crystal  space group  system  method  WF [eV]
intermetallic NbNi$_{3}$  P6$_{3}$/mmc  (0001) face, d$_{slab}$ = 4.3 Å  DFT (PBEsol)  4.99